Computed values

Q: What does DFT-PBEsol give for Ni2Sn [P63/mmc]?
A: The elastic constant C33 is 310.4 GPa, the elastic constant C44 is 29.86 GPa, the Poisson's ratio (Hill average) is 0.384, the longitudinal speed of sound in a polycrystal is 4.833 km/s, the transverse speed of sound in a polycrystal is 2.096 km/s and the elastic Debye temperature is 296.4 K.

Q: What does DFT-PBEsol give for SrCuBi [P4/nmm]?
A: The elastic constant C33 is 70.11 GPa, the elastic constant C44 is 19.72 GPa and the Poisson's ratio (Hill average) is 0.274.

Q: What does DFT-PBEsol give for InSbTe2 [R-3m]?
A: The elastic constant C33 is 47.97 GPa, the elastic constant C44 is 43.11 GPa and the Poisson's ratio (Hill average) is 0.260.

Task: estimate the DFT-PBEsol result for In6GaP3As4 [R3m].
Answer: elastic constant C33 116.8 GPa, elastic constant C44 26.39 GPa, Poisson's ratio (Hill average) 0.290 and Vickers hardness (empirical estimate) 4.524 GPa

Q: What does DFT-PBEsol give for SrCa₂Ga₂ [I4/mmm]?
A: The elastic constant C33 is 60.88 GPa, the elastic constant C44 is 17.64 GPa, the Poisson's ratio (Hill average) is 0.272, the longitudinal speed of sound in a polycrystal is 3.932 km/s, the transverse speed of sound in a polycrystal is 2.200 km/s and the elastic Debye temperature is 234.6 K.

Q: What does DFT-PBEsol give for TaCo2Ni [R-3m]?
A: The elastic constant C33 is 481.0 GPa, the elastic constant C44 is 114.8 GPa, the Poisson's ratio (Hill average) is 0.293, the longitudinal speed of sound in a polycrystal is 5.852 km/s, the transverse speed of sound in a polycrystal is 3.167 km/s and the elastic Debye temperature is 464.2 K.

Q: What does DFT (LDA) give for Cs2K2ZnSb2 [R-3m]?
A: The elastic constant C33 is 38.07 GPa, the elastic constant C44 is 4.61 GPa, the Poisson's ratio (Hill average) is 0.299, the longitudinal speed of sound in a polycrystal is 2.636 km/s, the transverse speed of sound in a polycrystal is 1.412 km/s and the elastic Debye temperature is 134.6 K.

Task: estimate the DFT-PBEsol result for Mg₅La₂Y [I4/mmm].
Answer: elastic constant C33 46.87 GPa, elastic constant C44 36.25 GPa, Poisson's ratio (Hill average) 0.315, longitudinal speed of sound in a polycrystal 3.951 km/s, transverse speed of sound in a polycrystal 2.052 km/s and elastic Debye temperature 228.2 K

Q: What does DFT-PBEsol give for ScZrBi [P4/nmm]?
A: The elastic constant C33 is 158.1 GPa, the elastic constant C44 is 27.38 GPa and the Poisson's ratio (Hill average) is 0.344.

Q: What does DFT-PBEsol give for LaCuZnGa2 [I-4m2]?
A: The elastic constant C33 is 131.6 GPa, the elastic constant C44 is 48.31 GPa, the Poisson's ratio (Hill average) is 0.280, the longitudinal speed of sound in a polycrystal is 4.547 km/s, the transverse speed of sound in a polycrystal is 2.514 km/s and the elastic Debye temperature is 315.9 K.

Q: What does DFT-PBEsol give for ZrNb₂CN₂ [P3̄m1]?
A: The elastic constant C33 is 475.1 GPa, the elastic constant C44 is 217.8 GPa, the Poisson's ratio (Hill average) is 0.257, the longitudinal speed of sound in a polycrystal is 8.214 km/s, the transverse speed of sound in a polycrystal is 4.700 km/s and the elastic Debye temperature is 696.9 K.

Task: estimate the DFT-PBEsol result for Sc₄PtCu₂Al [R3̄m].
Answer: elastic constant C33 179.6 GPa, elastic constant C44 40.68 GPa, Poisson's ratio (Hill average) 0.320, longitudinal speed of sound in a polycrystal 5.024 km/s, transverse speed of sound in a polycrystal 2.585 km/s and elastic Debye temperature 332.7 K

Task: estimate the DFT-PBEsol result for Ag₄SnSe₅ [I4/m].
Answer: elastic constant C33 146.8 GPa, elastic constant C44 17.12 GPa, Poisson's ratio (Hill average) 0.353, longitudinal speed of sound in a polycrystal 3.796 km/s, transverse speed of sound in a polycrystal 1.807 km/s and elastic Debye temperature 220.4 K

Task: estimate the DFT-PBEsol result for Y₄AuCu₂Zn [R3̄m].
Answer: elastic constant C33 128.2 GPa, elastic constant C44 33.95 GPa, Poisson's ratio (Hill average) 0.305, longitudinal speed of sound in a polycrystal 4.168 km/s, transverse speed of sound in a polycrystal 2.209 km/s and elastic Debye temperature 265.8 K

Q: What does DFT-PBEsol give for Pd₄AuCu [P4/mmm]?
A: The elastic constant C33 is 220.1 GPa, the elastic constant C44 is 84.93 GPa, the Poisson's ratio (Hill average) is 0.375, the longitudinal speed of sound in a polycrystal is 4.478 km/s, the transverse speed of sound in a polycrystal is 2.003 km/s and the elastic Debye temperature is 276.3 K.

Task: estimate the DFT-PBEsol result for Zr₂RuGe₂ [P4/mbm].
Answer: elastic constant C33 242.2 GPa, elastic constant C44 109.1 GPa, Poisson's ratio (Hill average) 0.290, longitudinal speed of sound in a polycrystal 5.795 km/s, transverse speed of sound in a polycrystal 3.152 km/s and elastic Debye temperature 406.4 K